{"compound": "ordered In0.4Al0.6Sb", "space_group": "I-4m2", "system": "(100) slab, t_film = 6.7 Å", "method": "HISS", "computed direct band gap [eV]": 1.160}
{"compound": "InAlAsSb", "space_group": "Pmn21", "system": "(100) surface, 15.1 Å film", "method": "GGA-PBEsol", "EA [eV]": 3.99}
{"compound": "CsLiHgTe2", "space_group": "I-4m2", "system": "substitutional gold on the mercury site, 1-in-5 replacement", "method": "BLYP", "computed widest band gap in the vicinity of the Fermi level [eV]": 0.977, "computed HOMO-LUMO gap [eV]": 0.000}
{"compound": "K3NaP2O6F2", "space_group": "P-3m1", "system": "neutral F vacancy, 42-atom cell", "method": "HSE", "computed widest band gap in the vicinity of the Fermi level [eV]": 2.757, "computed HOMO-LUMO gap [eV]": 2.757, "M_tot per cell [Bohr magnetons]": 1, "maximum local spin moment [Bohr magnetons]": 0.104}
{"compound": "Cd5ZnS4TeSe", "space_group": "Pm", "method": "HSE", "mean nearest-neighbour (NN) distance of selenium for a coordination number of 4 [Å]": 2.602, "mean nearest-neighbour (NN) distance of tellurium for a coordination number of 4 [Å]": 2.753}
{"compound": "LaCu2SnSb", "space_group": "P4/nmm", "system": "(110) surface, 4.4 Å film", "method": "GGA-PBEsol", "remark": "doubtful: the cells may differ in a second way, such as a distortion that only some of them made, so their differences needn't come from the stated change", "work function [eV]": 4.06}
{"compound": "LaTl5Te4", "space_group": "C2/m", "system": "(100) slab, t_film = 9.9 Å", "method": "HSE", "surface formation energy [J/m²]": 0.06}
{"compound": "ivsite (Na3HS2O8)", "system": "substitutional phosphorus on the oxygen site (site 2 of 8), 1-in-32 replacement", "method": "HSE", "unit-cell edge length a [Å]": 8.720, "lattice constant b [Å]": 9.691, "length of lattice vector c [Å]": 9.545, "average distance from the dopant atom to the nearest neighboring atom [Å]": 1.407, "atomic volume change ΔΩ/Ω_0 [%]": 3.891}